bixbyite indium oxide, Be substituting for In (Be_In), charge +1, spin 1, on the In site with 6 O at a mean 2.19 Å, about C1 symmetry, nucleus: In with 6 O at 2.11 to 2.25 Å, 2.25 Å from the atom with the most spin by r2SCAN on HSE06 geometries (remark: a lower, rearranged state exists) -> CQ(¹¹⁵In) 145 MHz, spin density integrated over the atom's Voronoi cell -0.005 electrons